Simulation summary

Compound & Space group & Case & Theory & Remark & Result \\
\hline
β-Si3N4 & P63/m & interstitial H next to interstitial H, charge 0, atom: Si with 4 N at 1.73 to 1.74 Å, 3.7 Å from the defect & r2SCAN meta-GGA & - & ground-state Bader charge of Si 3.08 e; change in Si Bader charge relative to the perfect crystal 0.00 e \\
organosilicate glass (SiCOH) with two methyl groups to three Si (modelled as Si27C18O45H54) & - & one Kr atom, at one cell's bottleneck, centred 1.68 Å from the nearest atom of the undisturbed glass, closest contact Kr to H 2.74 Å & r2SCAN on r2SCAN+rVV10 geometries & not checked against measurements; the glass is a bond-switching model & E$_{a}$ for permeation (highest transition state on the easiest route through the glass vs. the free gas) 0.57 eV; migration barrier from the lowest-energy site to the highest saddle point on the most favorable path through the glass 0.60 eV \\
cubic aluminium & No. 225 & Y replacing Al at the coherent twin interface with (111) twin plane & r2SCAN (VASP) & - & yttrium Bader net charge at the nearest site to the fault plane 1.2 e; distance from Y on the site closest to the fault plane to its nearest Al neighbor 2.922 Å; off-site shift Δr(Y) at the site closest to the fault 0.00 Å; Bader charge of Y far from the fault 1.1 e; shortest nearest-neighbour distance d(Y–Al) at a site remote from the fault 2.919 Å; off-center displacement of Y far from the fault 0.00 Å \\
SiCl$_{2}$ + SH dissociation channel of the isolated SiCl$_{2}$(SH) molecule & - & - & PBE0-D3(BJ)//ωB97X-D3(BJ) & not checked against measurements & dissociation energy at 0 K 2.19 eV \\
a-In-Ga-O (cation ratio In:Ga = 1:2) & - & In atom (neighbours O at 2.08, 2.09, 2.13, 2.20, 2.25 and 2.55 Å; nearest metal Ga at 2.98 Å; 4.0 Å from the defect) at an O vacancy (charge +1; the missing O was bonded to 1 In and 3 Ga; nearest metals Ga at 2.1 Å, In at 2.1 Å, Ga at 2.2 Å, Ga at 2.4 Å and Ga at 3.2 Å) & LAK on r2SCAN geometries & not checked against measurements; a learned potential made the glass; it may ionize in a larger cell; the isotropic part lacks core polarization; this form is never the stable one in HSE06 & Fermi contact term for ¹¹⁵In 68.0 MHz; smallest-magnitude eigenvalue of the In-115 hyperfine matrix 67.4 MHz; intermediate-magnitude principal value of the ¹¹⁵In hyperfine tensor 67.5 MHz; ¹¹⁵In HFCC (largest-magnitude principal component) 69.1 MHz \\
rhombohedral ScHCl & No. 166 & at the r2SCAN equilibrium geometry & HSE06 + Boltzmann transport with a constant relaxation time & the same calculation in r2SCAN missed its lab check on Hall coefficients for a constant mean free path; without dispersion, so weakly bound layers or chains may lie too far apart; a component's sign depends on the scattering that is assumed; so anisotropic that a polycrystal's value can lie far from the mean; numerically unsure, as it hardly conducts in one direction & ordinary Hall coefficient R$_{0}$ at 295 K in a weak field parallel to a (negative for electron-like carriers) -49.7 ×10⁻¹⁰ m³/C; R$_{H}$ (ordinary, B → 0, B ∥ c, T = 295 K, negative if electron-like) 58.9 ×10⁻¹⁰ m³/C; orientationally averaged weak-field ordinary Hall coefficient at 295 K -13.5 ×10⁻¹⁰ m³/C \\
near-interface Si vacancy in Si$_{3}$N$_{4}$/Si(001) & - & 1.1 Å into the Si from interface 2, at a site bonded to 2 N + 2 Si & HISS & one site in one model; includes a wider rearrangement of the stack; not converged with the cell's size; the same calculation in HSE06 missed its lab check & U_eff (q = +1) -2.53 eV; U_eff (q = 0) 1.04 eV \\
a-In-Zn-O (cation ratio In:Zn = 1:1) & - & In atom (neighbours O at 2.08, 2.11, 2.16, 2.21, 2.23 and 2.51 Å; nearest metal Zn at 3.00 Å; 3.27 Å from the defect) at interstitial H (charge 0; as H on metal; nearest metals Zn at 1.8 Å, Zn at 1.8 Å, In at 2.9 Å, In at 3.0 Å and Zn at 3.2 Å) & HSE06 on r2SCAN geometries & a learned potential made the glass; the structure isn't a minimum in HSE06; this method's Ga and In couplings were 30 to 70% too small in two measured radicals; the isotropic part lacks core polarization; this form is never the stable one in HSE06 & Fermi contact term for ¹¹⁵In -39.7 MHz; smallest-magnitude eigenvalue of the In-115 hyperfine matrix -39.0 MHz; intermediate-magnitude principal value of the ¹¹⁵In hyperfine tensor -39.6 MHz; ¹¹⁵In HFCC (largest-magnitude principal component) -40.5 MHz \\
Co at the Σ13 (31$\bar{4}$0)[0001] STGB in hcp Ru & - & most compressed Ru substitutional site, solute coverage 1/0.83 nm⁻² & r2SCAN meta-GGA & this method missed its lab check & segregation energy relative to a substitutional site in bulk Ru (negative = favorable segregation) -0.37 eV \\
Si–Br bond rupture in liquid water by H2O attack on Si(SiH$_{3}$)$_{3}$–Br (a model cluster for halogen-etched Si) & - & +3 explicit H2O, pure H2O, associative & r2SCAN-D4/SMD//B3LYP-D4 & this method missed its lab check; the change with temperature is unreliable; rough, as its top isn't a saddle & log10 of the Eyring rate constant per bond (s⁻¹) in pure water at 80 °C 8.0; log10 of the Eyring rate constant per bond (s⁻¹) in pure water at 160 °C 7.7 \\
gas-phase dissociative electron attachment e⁻ + SnEt2Cl2 → SnEtCl2 + C2H5⁻ & - & - & B2GP-PLYP-D3(BJ)//ωB97X-D3(BJ) & not checked against measurements & thermodynamic threshold (T = 0 K) 3.00 eV \\
monoclinic gallium sesquioxide & - & $\mathrm{Va_{Ga}}$–$\mathrm{H_{i}}$ center, charge -1, at a 4-fold site of Ga, Cs symmetry, local vibrational mode: the 2nd highest of 2, a bend or wag of H across its bond to O & RPBE at r2SCAN's lattice & - & harmonic frequency 885 cm^-1 \\
the gas-phase dissociative ionization e⁻ + BOBr → BO⁺ + Br + 2 e⁻ & - & - & PBE0-D3(BJ)//ωB97X-D3(BJ) & not checked against measurements & thermodynamic threshold (T = 0 K) 17.64 eV \\
Pt(CH$_{3}$)$_{3}$* dissociation into Pt(CH$_{3}$)$_{2}$* and CH$_{3}$* on Pt(111) & - & - & harmonic transition-state theory on r2SCAN+rVV10//rev-vdW-DF2 & the same calculation in rev-vdW-DF2 missed its lab check on barriers & base-10 logarithm of the forward reaction rate constant in s⁻¹ at 200 °C 6.6; base-10 logarithm of the forward reaction rate constant in s⁻¹ at 300 °C 7.6; base-10 logarithm of the forward reaction rate constant in s⁻¹ at 400 °C 8.3; log10 of the reverse rate constant in s⁻¹ at 300 °C, per site at unit coverages 3.7 \\
amorphous indium gallium zinc oxide with an atomic ratio of In:Ga:Zn = 3:2:1 & - & In atom (neighbours O at 2.04, 2.07, 2.14 and 2.14 Å; H at 2.43 Å; nearest metal Ga at 3.25 Å; 2.43 Å from the defect) at interstitial H (charge 0; as H on metal; nearest metals Ga at 1.9 Å, In at 2.4 Å, In at 2.5 Å, In at 2.6 Å and Ga at 2.9 Å) & HSE06 on r2SCAN geometries & a learned potential made the glass; this method's Ga and In couplings were 30 to 70% too small in two measured radicals; the isotropic part lacks core polarization; this form is never the stable one in HSE06 & Fermi contact term for ¹¹⁵In -129 MHz; smallest-magnitude eigenvalue of the In-115 hyperfine matrix -128 MHz; intermediate-magnitude principal value of the ¹¹⁵In hyperfine tensor -130 MHz; ¹¹⁵In HFCC (largest-magnitude principal component) -131 MHz \\
the aqueous cleavage of the Si-N bond of Si(OH)2F-NHSiH3 (a cluster model of silicon nitride) by acid hydrolysis with H3O⁺ & - & 3 further explicit waters, etchant at 1 mol/L, associative path & DLPNO-CCSD(T)/CBS//B3LYP-D4 plus ωB97M-V/SMD solvation & this method missed its lab check & ΔG of the reactant complex vs. separated reactants (25 °C) 37.8 kJ/mol; relative Gibbs energy of TS1 (Si-O formation, 25 °C, separated reactants taken as zero) 49.7 kJ/mol; Gibbs free energy at 25 °C of adduct intermediate Int1 referenced to the infinitely separated reactants 22.1 kJ/mol; relative free energy of the second transition structure (H transfer) at 25 °C, with the sum of the isolated reactants set to zero 27.6 kJ/mol; Gibbs energy ΔG of the 2nd intermediate (addition complex) relative to the infinitely separated reactants at 25 °C 24.2 kJ/mol; free energy at 25 °C of the third activated complex (cleavage of the Si-N bond) with the separated reactants taken as zero 37.9 kJ/mol \\
gaseous SF2 & - & name: sulfur difluoride & binary-encounter-Bethe (BEB) theory on Hartree-Fock orbitals with an ωB97M-V threshold & not checked against measurements & total electron ionization cross section at 12 eV 0.207 Å²; total electron ionization cross section at 15 eV 0.549 Å²; total electron ionization cross section at 20 eV 1.12 Å²; total electron ionization cross section at 30 eV 2.56 Å²; total electron ionization cross section at 50 eV 4.09 Å²; total electron ionization cross section at 70 eV 4.67 Å² \\
F-terminated Si(100)-(2×1), one F per dimer atom & - & etch step F2(g) → F (on a further Si and a further Si) + F (on a further Si), with the surface's Si-Si parted (the first reaction of F2 near the Si-Si back bond of (*Si)SiF3; once the site has reacted with 2 F2; Ge in place of one of the site's Si neighbours), 1.18 nm² surface cell & r2SCAN+rVV10 & this method missed its lab check on barriers; a ligand bridges two atoms, which the equation doesn't show; another bond may react more easily; the saddle may be that of another motion & E$_{b}$,rev 5.77 eV \\
Re at the coincidence interface of Mo(110) with Al-terminated α-Al2O3(0001) & - & one solute atom per 0.77 nm², matched at 11:4 surface cells, rotated by 7.1°, Al2O3 strained by 2.4% and -3.9% & DFT (PBEsol) & not checked against measurements; an idealized interface, with no sites tried inside the Al2O3; the cell's two interfaces act on each other across the thin layer & solute binding energy at the most stable site relative to a substitutional site in bulk Mo, negative if bound -0.35 eV \\
a-InGaZnO$_{4}$ & - & O atom (neighbours Ga at 1.88 Å (which has 4 O), Ga at 1.96 Å (4 O), In at 2.16 Å (6 O), In at 2.44 Å (4 O); 4.36 Å from the defect) at an O vacancy holding one H (charge 0; as H on metal; the missing O was bonded to 1 Ga and 2 Zn; nearest metals Ga at 1.7 Å, Zn at 2.1 Å, In at 2.6 Å, Zn at 3.0 Å and Zn at 3.4 Å) & r2SCAN meta-GGA & not checked against measurements; a learned potential made the glass; this form is never the stable one in HSE06 & oxygen-17 isotropic hyperfine coupling (HFC) -86.0 MHz; principal ¹⁷O hyperfine coupling constant of smallest magnitude -76.0 MHz; ¹⁷O hyperfine principal value (intermediate in magnitude) -76.0 MHz; largest-magnitude principal value of the ¹⁷O hyperfine tensor -107 MHz \\
Ru_Co in FM Co(0001) (site depth 4.0 Å) & - & - & RPBE on rescaled rev-vdW-DF2 geometries & the same calculation in rev-vdW-DF2 missed its lab check on pure metals & formation energy of substitutional Ru on the Co site, referenced to solid Ru and ferromagnetic solid Co 0.67 eV \\
O2 on Se's site in free-standing monolayer 1T-SnSe2 & - & - & HSE06 hybrid DFT & the same atoms are lower as another defect; one charge is never the lowest in HSE06 (negative U); such values missed their lab check & (2+/1+) double donor level above the valence band 0.41 eV; (2+/1+) double donor level below the conduction band 1.12 eV; position of the +2/+1 defect transition level relative to E$_{vac}$ -6.17 eV \\
reaction ZrI4* + Si* → ZrI3* + SiI* on Si-terminated ZrSi2(021) (axes c < a < b) & - & - & RPBE//rev-vdW-DF2 & this method puts whole depositions too far uphill & reaction energy E$_{rxn}$, non-interacting separate adsorbates -0.36 eV \\
clean Cu(111) single-crystal surface & - & ordered monolayer of the carboxylic acid C7H6O2 (R-COOH → RCOO* + ½ H2, R = phenyl), Γ = 3.64 molecules nm⁻², 1/cell & rev-vdW-DF2 & this kind of calculation missed its lab check; such changes were mostly too negative & ΔΦ -1.09 eV \\
AlF$_{2}$ adsorbate on the Al/Ir-terminated IrAl(110) facet & - & - & RPBE//rev-vdW-DF2 & the same calculation in rev-vdW-DF2 missed its lab check & formation energy E$_{f}$ with respect to solid aluminum and gaseous HF and H$_{2}$ -4.02 eV \\
reaction Ni(CH2CHCH2)(Cp)* → Ni(CH2CHCH2)* + (Cp)* on Al/Ni-terminated NiAl(110) precovered with 12.8 Al per nm² & - & surface cell area 0.94 nm² & optB88-vdW//rev-vdW-DF2 & the same calculation in rev-vdW-DF2 missed its lab check on clean surfaces' barriers; DFT didn't follow the whole path & activation energy from the adsorbed reactant 0.46 eV; E$_{a}$,app (from the gas-phase reactant) -0.41 eV \\
initially clean monoclinic HfO$_{2}$($\bar{1}$11) with 6.9 O atoms per nm² replaced by S & - & 1.31 nm² surface cell & HSE06//r2SCAN+rVV10 & a rebuilt layer, which a real surface needn't reach & energy of the highest occupied electronic state in the slab's upper half, with the vacuum level at zero -7.49 eV; LUMO energy of the top half of the slab with respect to the vacuum level -3.77 eV \\
gas-phase reaction TiCp2Cl2 + H2 → TiCpHCl2 + CpH & - & - & ωB97M(2)//PBE0-D3(BJ) & not checked against measurements & ΔH_298K for the reaction 135.9 kJ/mol \\
methylated amorphous SiO2 (a model of SiOCH), with 2.8 Si-CH3 and 1.4 OH per nm² & - & reaction OctPO3H2 → C8H18O3P* + H* (by O-H scission, opening one of the surface's Si-O bonds; OctPO3H2 = octylphosphonic acid), 2.90 nm² cell & r2SCAN+rVV10 & one patch of a glass that a learned potential made; the slab may have a lower form & Bader partial charge on the reacting Si atom in the transition-state structure 3.22 e; Bader partial charge on the reacting H atom in the transition-state structure 0.66 e \\
the aqueous oxidation of the Ge-Sn bond of GeH2(OH)-SnH3 (a cluster model of GeSn) by peracetic acid & - & 3 further explicit waters, etchant at 1 mol/L, one-step oxidation & ωB97M-V/SMD//B3LYP-D4 & this method missed its lab check & electronic energy ΔE of the prereaction complex referenced to the free reactants -35.3 kJ/mol; E$_{elec}$(PC) rel. to isolated reactants -425.9 kJ/mol \\
wurtzite aluminium nitride & No. 186 & $\mathrm{N_{Al}}$ defect, total magnetic moment 1 μB for q = -1 and 2 μB for q = -2 & r2SCAN meta-GGA & the carrier changes its orbital on the way; one vibration describes it poorly; such barriers missed their lab check, and real ones can be far lower & E$_{b}$,n (classical, CC diagram, q = -1 before capture) 0.19 eV \\
wurtzite AlN co-doped with 12.5% Mg and 12.5% Hf on the cation sublattice, with the dopants filling adjacent basal planes one after another & - & unstrained Al$_{36}$Mg$_{6}$Hf$_{6}$N$_{48}$ supercell & HSE06 hybrid DFT & the same calculation in r2SCAN+rVV10 missed its lab check & in-plane optical dielectric constant (perpendicular to c) 4.55; electronic contribution-only relative permittivity ε$_{∞}$,33, 3 ∥ c 4.62 \\